Simulation summary

formula, space group, case, method, result, expt.
HgSe, Pm, -, r2SCAN+rVV10, formation energy -0.2 eV per atom, "HgSe (sphalerite, F-43m): formation enthalpy -59.413 kJ/mol, or -0.30789 eV/atom (298 K)"
Mn2Si, P4/nmm, -, r2SCAN, formation energy -0.1 eV per atom, -
Ga6La, Cmcm, -, r2SCAN, formation energy -0.4 eV per atom, -
K16N16O16ClF31, P1, -, r2SCANh, computed band gap 4.0 eV, -
(1 0 0) AsGeNi surface, Pmn21, spin-unpolarized, r2SCAN, surface energy 1.1 J/m², -
Li3InSb2, I-42d, -, r2SCAN+rVV10, shear modulus 24 GPa; Young's modulus 57 GPa, -
GeH2Si4, P3m1, -, r2SCAN+D4, shear modulus 28 GPa; Young's modulus 65 GPa, -
Bi12O20Zr sillenite, -, -, HSE06, computed least direct gap 3.85 eV, -
C2TaTm, Pnma, -, r2SCAN, density 11.58 g/cm³; energy above competing phases 91 meV/atom; states at Fermi level 0.23 per eV per atom, -
Nb2TeSe3I4, Cm, -, r2SCAN+rVV10, shear modulus 13 GPa; Young's modulus 32 GPa, -
Na5TlC12(BH4)2, P-3m1, -, r2SCAN, net magnetic moment 0.0 μB per atom, -
Bi2Sr, P4/mmm, spin-unpolarized, r2SCAN+rVV10, volume 38 Å³ per atom, -
B4O7Pb, Pmn21, -, r2SCAN, density 5.85 g/cm³; energy above competing phases -50 meV/atom; cohesive energy 6.38 eV/atom, density 5.85 g/cm³
TiMnGe, P-62m, -, r2SCAN, volume 15 Å³ per atom, -
Li3V(SO4)3, P-1, -, r2SCAN, shear modulus 22 GPa; Young's modulus 48 GPa, -
Ag2BaSe4Si, I222, -, r2SCAN+rVV10, net magnetic moment 0.0 μB per atom, -